Within DFT-PBEsol, Ag at the Ge position in MnK<sub>2</sub>GeF<sub>6</sub> (R-3, rhombohedral) (1/4 substitution) is found to have a net spin magnetization integrated over the cell of 19 μ_B and a largest local magnetic moment (spin contribution) of 4.186 μ_B.

Sb<sub>4</sub>SiSe<sub>7</sub>S (R3m, rhombohedral) was studied in DFT (r2SCAN), where its directional harmonic mean hole mass ⟨1/m<sub>h</sub>*⟩⁻¹ equals 0.577 m0, its median ħω of optical transitions equals 3.401 eV and its formation energy referenced to the F-43m phases of Sb<sub>4</sub>SiSe<sub>8</sub> and Sb<sub>4</sub>SiS<sub>8</sub> equals -5.182 meV/atom.

Within DFT (r2SCAN), P at the Sb position in KB<sub>2</sub>SbO<sub>6</sub> (R-3, rhombohedral) (1/4 substitution) (remark: doubtful: two programs disagree under PBEsol) is found to have a substitution energy E<sub>sub</sub> of -0.5 eV.

Ge at the Sb position (site 2 of 2) in Ga<sub>6</sub>P<sub>3</sub>AsSb<sub>2</sub> (P3m1, trigonal) (1/6 substitution) was studied in r2SCANh (remark: doubtful), where its theoretical max. energy gap near E<sub>F</sub> equals 0.203 eV, its theoretical energy gap between occupied and unoccupied states equals 0.000 eV, its net spin magnetization integrated over the cell equals 0.004 μ_B and its largest local magnetic moment (spin contribution) equals 0.005 μ_B.

Within vdW-DF3-opt1, Bi at the As position in Ga<sub>3</sub>PAsSb (P-4m2, tetragonal) (1/4 substitution) (remark: doubtful: it includes the strain energy of another functional's geometry) is found to have a substitution energy E<sub>sub</sub> of 1.0 eV.

Within DFT (r2SCAN), HfCu<sub>2</sub>S<sub>3</sub> (C2/m, monoclinic) is found to have a length of lattice vector a of 18.26 Å, a b lattice parameter of 3.718 Å, a cell length c of 6.573 Å, a mass per unit volume of 6.010 g/cc, a mean nearest-neighbour distance of 2.288 Å and a β angle of the conventional unit cell of 95.62 deg.

ZnBaSe<sub>2</sub>(001) (Pnma, orthorhombic) (15.2 Å slab) was studied in hybrid DFT (HSE06), where its VBM depth below vacuum equals 5.6 eV.

Within PET-MAD-S 1.6 (machine-learned potential), Nb4Rh4AsP3 (Pm) is found to have a modulus of rigidity (Hill average) of 65.03 GPa, a VRH Young's modulus of 176.5 GPa, a frequency of the highest optical mode at Γ in the computed cell of 386.9 1/cm, a formation energy referenced to the Pnma phases of NbRhP and NbRhAs of -2.288 meV/atom, an isotropic Poisson ratio (VRH) of 0.357 and a polycrystalline longitudinal elastic wave velocity v<sub>l</sub> of 5.696 km/s.

Within PET-OMat-S (machine-learned potential), ZrW2MoN2 (P4mm) is found to have a formation enthalpy of -0.1 eV/atom.

Within DFT (r2SCAN), a thin (001)-oriented layer of Pd<sub>3</sub>Mo<sub>2</sub> (thickness ≈ 10 Å, indexed as {100} in the underlying cubic cell, Pt substituted for the outermost Pd) is found to have a vacuum work function of 4.6 eV.

Within DFT (r2SCAN), CuAu<sub>2</sub>Ca<sub>2</sub>(100) (Immm, orthorhombic) (4.2 Å slab) (remark: doubtful) is found to have a density of states within about 0.2 eV of the Fermi energy of 0.409 states/eV per atom.

Within hybrid DFT (HSE06), a neutral Rh-on-Cu antisite (site 2 of 3) in Rh3Cu5 (R-3m) (32-atom cell, Cu-rich) (remark: doubtful: it includes the strain energy of another functional's geometry) is found to have an energy of formation of -0.2 eV.